formula	symmetry	functional	volume [Å³/atom]
Rb₂NbO₂F₃	No. 62	r2SCAN	17.4
Sc₂FeSi₂	No. 127	r2SCAN	16.4
InGa	Pmmn	r2SCAN	22.3
WMoTeS₃	No. 156	r2SCAN+rVV10	19.8